Computed values

ωB97M-V//PBE0-D3(BJ) predicts that the gas-phase reaction Ru(CO)4(PH3) → Ru(CO)4 + PH3 (remark: this method missed its lab check) has a DH_298 (bond dissociation enthalpy) of 120.9 kJ mol⁻¹, a reaction Gibbs free energy at 298 K and 1 bar of 77 kJ mol⁻¹, a reaction Gibbs free energy at 500 K and 1 bar of 46 kJ mol⁻¹ and a reaction Gibbs free energy at 700 K and 1 bar of 16 kJ mol⁻¹.

r²SCAN+rVV10 predicts that an unsupported 6-cation-layer (100) slab cleaved from ferroelectric o-Hf₀.₅Zr₀.₅O₂ (Pca21) (polar axis c, Hf and Zr in alternate planes, 1×2 cell, bare, doped with 2 La for Hf and 1 O vacancy per 51 Å² cell, dopants in the outermost cation layer at the face with the lower vacuum level before doping) (remark: not checked against measurements; the doped film is only metastable) has a La dissolution energy from hexagonal-phase La₂O₃, with monoclinic HfO₂ as by-product of -0.474 eV per La and a ΔE_vac(doped) − ΔE_vac(undoped), both taken as the originally higher-E_vac face minus the originally lower one of 1.91 eV.

HSE06 on r²SCAN geometries gives an O atom (bonded to 2 Ga and 1 Zn at 1.84 to 1.87 Å) in amorphous In-Ga-Zn oxide (In:Ga:Zn = 2:3:1) (defect-free, quenched sample 2) (remark: such values missed their lab check; a learned potential made the glass) a ¹⁷O quadrupolar coupling constant C_Q of 5.78 MHz.

ωB97M-V//PBE0-D3(BJ) gives the gas-phase reaction NbCl5 + HF → NbFCl4 + HCl (remark: not checked against measurements) a ΔH_rxn at 298 K of -31.8 kJ mol⁻¹, a reaction Gibbs free energy at 298 K and 1 bar of -35 kJ mol⁻¹, a reaction Gibbs free energy at 500 K and 1 bar of -37 kJ mol⁻¹ and a reaction Gibbs free energy at 700 K and 1 bar of -39 kJ mol⁻¹.

r²SCAN+rVV10 on rescaled rev-vdW-DF2 geometries gives subsurface interstitial H under the Al-terminated γ-TiAl(110) surface (indices of the four-atom cell, 1.5 H atoms/nm², most stable site up to 2.15 Å deep) (remark: the same calculation in rev-vdW-DF2 missed its lab check on pure metals; the slab may have a lower magnetic state) a ΔE_abs for ½ H₂(g) → H(abs) (exothermic negative) of -0.09 eV and an E − E(H on surface) of 0.50 eV.

r²SCAN+rVV10 gives the reaction Cl* + H* → HCl(g) (recombinative desorption) at neighbouring atoms of two dimers in one row (Si-Cl and Si-H) on otherwise clean Si0.5Ge0.5(001)-2×1, strained to the lattice of Si (−2.0%) (2.36 nm² cell) (remark: one random arrangement of the alloy) a change in zero-point energy on reaction to the separated products of -0.08 eV.

rev-vdW-DF2//r²SCAN+rVV10 gives a rearranged form of amorphous SiO2 with OH, after adsorbing 1.4 HF per nm² (1.45 nm² cell) (remark: a rebuilt layer, which a real surface needn't reach; one patch of a glass that a learned potential made) a change in the vacuum level from the unmodified surface, with potentials aligned deep in the slab of 0.23 eV.

ωB97M-V//ωB97X-D3(BJ) gives gaseous MoOF (name: fluorooxomolybdenum) a Mo 5s contribution to the orbital occupied by the extra electron at the optimized anion geometry of 65 %, a Mo 4d contribution to the orbital occupied by the extra electron at the optimized anion geometry of 27 %, an O 2p contribution to the orbital occupied by the extra electron at the optimized anion geometry of 4 % and a r_rms of the extra electron's orbital in the relaxed anion of 2.1 angstrom.

harmonic transition-state theory on r²SCAN+rVV10//rev-vdW-DF2 predicts that the reaction Ru(CH2CHCHCH2)(PhEt)* + O* → Ru(cyclo[C(CHCH3)CHCHCHCHCH])(CH2CHCHCH2)* + OH* on Ru(10-11) (PhEt: ethylbenzene) (remark: the same calculation in rev-vdW-DF2 missed its lab check on barriers; the barrier may be far too high, as the path may not begin at the reactant's lowest pose) has a 200 °C forward rate constant per site at unit coverages, log10(k/s⁻¹) of -2.7, a 300 °C forward rate constant per site at unit coverages, log10(k/s⁻¹) of 0.0 and a 400 °C forward rate constant per site at unit coverages, log10(k/s⁻¹) of 1.9.

r²SCAN+rVV10 gives the reaction Si-N + H2O → Si-OH + H-N of one molecule with one Si-N bond in a-SiCN:H with 21 at.% H (modeled as Si₄₆N₃₂C₂₆H₂₈) (at one 1.79 Å bond picked as typical, with the attacked Si bonded to 3 N and 1 C, and the leaving N to 3 Si at angles of 116° and 120° to the bond, in the product) (remark: the glass is a bond-switching model; the attacked bond doesn't fully break) an atoms-in-molecules (AIM) charge on the Si undergoing attack of 3.02 e, a Bader charge of the leaving nitrogen of -2.04 e, a Bader charge of the molecule-derived O of -1.42 e and an AIM charge on the hydrogen atom being transferred of 0.46 e.

DFT (r2SCAN) gives an O atom (bonded to 2 In, 1 Ga and 1 Zn; to 1 In, 1 Ga and 1 Zn without the defect; 3.74 Å from the defect) at interstitial H (charge +1; as a hydroxyl; nearest metals In at 2.3 Å, Ga at 2.6 Å, In at 2.6 Å, In at 2.7 Å and Ga at 2.9 Å) in amorphous In-Ga-Zn-O (In:Ga:Zn = 2:2:1) (remark: such values missed their lab check; a learned potential made the glass) a ¹⁷O quadrupolar coupling constant C_Q of 2.81 MHz and a quadrupole asymmetry parameter η of 0.88.

HSE06-D3(BJ)//r²SCAN+rVV10 gives the reaction Ga(CO)2* + 3 F* → Ga vacancy + GaF3(CO)2(g) at a top Ga atom (originally bonded to 3 F and 2 O) on fluorinated β-Ga₂O₃(010) with 11.6 F/nm² (surface unit cell of 1.37 nm²) (remark: not checked against measurements; a state may be metastable; the surface is metastable, as it has a lower form) an E_des(etch product) of 3.93 eV.